At the HSE06 level, Hf2Cr3Mn (space group R-3m, no. 166) (+1.2% axial strain in the [11-20] direction) shows an average volume per atom of 14.3 Å3/atom.
At the SOGGA level, TiCu3S4 (space group P-43m, no. 215) shows an average volume per atom of 19.0 Å3/atom.
At the HISS level, Ag4Cu4Bi3Sb (space group P-43m, no. 215) shows an average volume per atom of 20.8 Å3/atom.
According to r2SCANh, BaBe2As2 (space group I4/mmm, no. 139) has an average volume per atom of 19.7 Å3/atom.
According to PET-OMat-S (machine-learned potential), Ti3Zn2Cd (space group Cmmm, no. 65) has an average volume per atom of 16.7 Å3/atom.
At the PBEsol level, AgCuSi (space group P-6m2, no. 187) shows an average volume per atom of 14.3 Å3/atom.
According to optB86b-vdW, RuCo2Ag (space group P3m1) (at 9 GPa) has an average volume per atom of 12.5 Å3/atom.
At the HSE06 level, SrCaAuSb (space group F-43m) shows an average volume per atom of 28.7 Å3/atom.
At the PET-MAD-S 1.6 (machine-learned potential) level, Sc4In2CN (space group P-3m1, no. 164) shows an average volume per atom of 17.7 Å3/atom.
According to MS1, SrCaCdAsSb (space group Cmc21, no. 36) has an average volume per atom of 29.9 Å3/atom.
At the PBEsol level, Nb2MoAlC2 (space group P63mc, no. 186) shows an average volume per atom of 12.8 Å3/atom.
At the r2SCANh level, Pb4ZnS4Te (space group Imm2, no. 44) shows an average volume per atom of 33.4 Å3/atom.
According to PET-MAD-S 1.6 (machine-learned potential), AgAuCdGeTe4 (space group I-4, no. 82) has an average volume per atom of 32.0 Å3/atom.
At the PBEsol level, Cr2PtAu5 (space group I4/mmm, no. 139) shows an average volume per atom of 16.1 Å3/atom.
According to r²SCAN, HfTaIr2 (space group Pm, no. 6) has an average volume per atom of 17.1 Å3/atom.
According to r2SCAN+rVV10, Hf2RuSi2 (space group Immm, no. 71) has an average volume per atom of 16.1 Å3/atom.
At the r2SCAN+D3(BJ) level, Ca2YS3 (space group P-3m1, no. 164) (-1.5% axial strain in the [0001] direction) shows an average volume per atom of 21.7 Å3/atom.
According to PBEsol, AlBiO3 (space group C2/m) (+1% biaxial strain in the (001) plane) has an average volume per atom of 12.2 Å3/atom.
According to mBEEF, VWRhNi (space group Pmmm, no. 47) has an average volume per atom of 13.0 Å3/atom.
According to PET-OMat-S (machine-learned potential), MnPd2Pb (space group Fm-3m, no. 225) (biaxial ε∥ = -1.2%, (001) plane) has an average volume per atom of 17.6 Å3/atom.
According to optB88-vdW, AsSBr (space group P-1) (at 2 GPa) has an average volume per atom of 23.9 Å3/atom.
At the r2SCAN+rVV10 level, RuNiAgAl2 (space group I4mm, no. 107) shows an average volume per atom of 13.5 Å3/atom.
At the PET-OMAD-S (machine-learned potential) level, LaInSe3 (space group P21/m, no. 11) shows an average volume per atom of 28.7 Å3/atom.
According to PBEsol+D3(BJ), InB4NAs4 (space group R3m) has an average volume per atom of 13.8 Å3/atom.
According to vdW-DF3-opt2, PtAlF6 (space group C2/m, no. 12) has an average volume per atom of 12.4 Å3/atom.
According to PBEsol, CdSi (space group Cmcm) (remark: doubtful: the cell's symmetry or starting geometry may have kept it from a lower structure) has an average volume per atom of 21.5 Å3/atom.
According to r2SCAN+rVV10, Ba2CoGa (space group R3m, no. 160) has an average volume per atom of 34.5 Å3/atom.
At the PBEsol level, ordered Mg0.75Zn0.25O (space group C2/m, no. 12) (biaxial ε∥ = +0.75%, (100) plane) shows an average volume per atom of 9.5 Å3/atom.
According to r2SCAN-L, GaAl3N4 (space group Amm2) has an average volume per atom of 10.7 Å3/atom.
At the r²SCAN level, FeTe5 (space group C2/m, no. 12) (remark: doubtful) shows an average volume per atom of 31.1 Å3/atom.
According to PBEsol, Rh5Pt (space group P4/mmm, no. 123) has an average volume per atom of 13.8 Å3/atom.
At the HSE06 level, Rb2InBiI6 (space group R3, no. 146) shows an average volume per atom of 49.7 Å3/atom.